[PBEsol] one Au adatom at the triangular-microfaceted B step of the Zr(0001) surface: distance to the nearest Zr atom (at the step's foot) = 2.82 Å, magnitude of its Hirshfeld spin moment (at the step's foot) = 0.00 μB
[r²SCAN+rVV10] a single Co adatom on bare ZrN(100) (remark: the program warned about an electronic state): distance to the nearest Zr atom (at the easiest hop's saddle) = 2.74 Å, height above the clean surface's outermost atom (at the easiest hop's saddle) = 2.17 Å, Bader charge (at the easiest hop's saddle) = -0.44 e, magnitude of its Hirshfeld spin moment (at the easiest hop's saddle) = 2.22 μB